gaseous SnMe(OMe)3, name: trimethoxo(methyl)tin by binary-encounter-Bethe (BEB) theory on G0W0 levels//ωB97X-D3(BJ) (remark: not checked against measurements) → electron-impact ionization rate coefficient (Maxwellian electrons, kT = 2 eV) 3.9e-16 m³/s, electron-impact ionization rate coefficient (Maxwellian electrons, kT = 3 eV) 3.5e-15 m³/s, electron-impact ionization rate coefficient (Maxwellian electrons, kT = 5 eV) 2.5e-14 m³/s, electron-impact ionization rate coefficient (Maxwellian electrons, kT = 10 eV) 1.4e-13 m³/s
SiO$_{2}$ (space group P4$_{1}$2$_{1}$2), decohesion between adjacent (001) planes, α-cristobalite structure, cut between atomic planes 0.79 Å apart, with O outermost on both sides by r2SCAN+rVV10 on r2SCAN geometries (remark: not checked against measurements; may depend on the slab's thickness; the slab may have begun to change phase, so it may depend on the thickness) → relaxed work of separation (both faces together, in the 1×1 cell) 4.57 J/m²
fluorine-doped cubic SrTiO$_{3}$ (space group Pm-3m), 2.08% O-site substitution, 1.0×10²¹ cm⁻³, without spin-orbit coupling, periodic arrangement of neutral dopant atoms, undoped bulk r2SCAN cell dimensions by r2SCAN meta-GGA (remark: the same calculation in HSE06 missed its lab check; forms that distort the whole host were lower) → optical effective mass (undoped host with as many electrons in rigid bands) 0.737 m_e, unscreened plasma energy (undoped host with as many electrons in rigid bands) 1.40 eV
AlN, lithium–hydrogen complex ($\mathrm{Li_{Al}}$–$\mathrm{H_{i}}$), defect charge +1, Cs point symmetry by HSE06 at r2SCAN's lattice (remark: the ground state's spin is unsure) → bond length H-N (at the defect) 1.018 Å, distance H···N (to the nearest acceptor that the defect's H faces) 2.338 Å, bond length Li-H (at the defect) 1.910 Å
4H-SiC (space group P63mc), Sc on Si's site next to interstitial C, 4H polytype, charge -2, spin 1/2, on the quasi-cubic site of Si, about Cs symmetry, nucleus: C with 4 Si at 1.86 to 1.94 Å, 2.69 Å from the atom with the most spin, mean of 2 alike by HSE06 hybrid DFT → principal ¹³C hyperfine value (smallest in size) 34.6 MHz, principal ¹³C hyperfine value (middle in size) 34.6 MHz, principal ¹³C hyperfine value (largest in size) 42.8 MHz, core-polarization part of the isotropic ¹³C hyperfine coupling -2.02 MHz
near-interface V_O–N complex for La-doped HfO$_{2}$/SiO$_{2}$ on Si(001), 0.2 Å into amorphous HfO$_{2}$ from interface 2, the first SiO$_{2}$/HfO$_{2}$ interface by r2SCAN meta-GGA (remark: one site in one model; not checked against measurements) → binding energy (positive if bound) relative to a free N atom (charge +1 before and after) 2.76 eV
the reaction Ru(C6H6)(chd)(g) + 17/2 CH3OH(g) → Ru(s) + 17/2 CO(g) + 12 CH4(g), chd: 1,3-cyclohexadiene by ωB97M(2) with measured sublimation enthalpies (remark: the same calculation in ωB97M-V missed its lab check) → reaction enthalpy at 298 K -3.70 eV
gas-phase dissociative ionization e⁻ + ZnMe(tBu) → Zn(tBu)⁺ + CH3 + 2 e⁻ by CCSD(T)//ωB97X-D3(BJ) (remark: not checked against measurements) → thermochemical threshold energy at 0 K 9.64 eV